DFT results

| Compound | Symmetry | System | Theory | Remark | Result |
|---|---|---|---|---|---|
| Y3Sc4N7 | Imm2 | Si on the N site (site 3 of 7), 1 of 14 replaced | GGA-PBEsol | doubtful | net spin magnetic moment per cell 0.146 μB; largest atomic spin magnetic moment 0.040 μB |
| Ge2PtSe2Te2 | - | Ga on the Ge site in a sheet, 1 of 10 replaced | N12-SX | doubtful | net spin magnetic moment per cell 1 μB |
| orthorhombic BaSi2 | - | Re on the Si site (site 2 of 3), 1 of 16 replaced | revTPSS | - | net spin magnetic moment per cell 1.034 μB; largest atomic spin magnetic moment 0.646 μB |
| K2Ca2PAs | P4mm | Si on the As site, 1 of 4 replaced | GGA-PBEsol | - | net spin magnetic moment per cell 1 μB; largest atomic spin magnetic moment 0.423 μB |
| NiSe2O5 | C2/c | Ga substituting for Ni, 1 in 4 | optB88-vdW | doubtful: the moment doesn't fit the electron count, so bands are partly filled on this k-mesh | net spin magnetic moment per cell 1.374 μB; largest atomic spin magnetic moment 1.472 μB |
| Mg2HgZnSe4 | I-42m | Cu substituting for Mg, 1 in 8 | PBEsol+SOC | doubtful | net spin magnetic moment per cell 0.049 μB; largest atomic spin magnetic moment 0.016 μB |
| Al2PAs | Pca21 | neutral P vacancy defect, cell size N_atoms = 32 | Hartree-Fock | - | net spin magnetic moment per cell 1 μB; largest atomic spin magnetic moment 0.221 μB |
| Ca4Al6O13 | I-43m | H on the O site (3-fold site), 1 of 26 replaced | r2SCAN+D3(BJ)-ATM | doubtful | net spin magnetic moment per cell 0.111 μB; largest atomic spin magnetic moment 0.001 μB |
| MoO2Cl2 | Cc | neutral Cl vacancy defect (site 2 of 2), cell size N_atoms = 30 | rVV10 | - | net spin magnetic moment per cell 1 μB |
| FeSO4F | C2/c | Ti substituting for Fe, 1 in 4 | LDA+U | not the ground state | net spin magnetic moment per cell 14 μB; largest atomic spin magnetic moment 4.094 μB |
| Li4OsH6 | R-3c | Re on the Os site, 1 of 4 replaced | r2SCAN meta-GGA | - | net spin magnetic moment per cell 1 μB |
| CaMn2Bi2 | P-3m1 | neutral Mn vacancy defect, cell size N_atoms = 30 | DFT-LDA | doubtful: the moment doesn't fit the electron count, so bands are partly filled on this k-mesh | net spin magnetic moment per cell 4.799 μB; largest atomic spin magnetic moment 4.494 μB |
| wurtzite GaAs | P63mc | Te substituting for Ga, 1 in 18 | GGA-PBEsol | doubtful | net spin magnetic moment per cell 0.250 μB; largest atomic spin magnetic moment 0.051 μB |
| Ba2MgF6 | P-3m1 | O substituting for F, 1 in 18 | GGA-PBEsol | - | net spin magnetic moment per cell 1 μB; largest atomic spin magnetic moment 0.813 μB |
| ScBiSe3 | R3m | Ti on the Sc site, 25% Ti-doped | r2SCAN+D3(BJ) | - | net spin magnetic moment per cell 1 μB; largest atomic spin magnetic moment 0.863 μB |
| Al7As2Sb5 | P1 | neutral antisite Sb on the Al sublattice (site 7 of 7), cell size N_atoms = 42 | BLYP | doubtful | net spin magnetic moment per cell 0.166 μB; largest atomic spin magnetic moment 0.023 μB |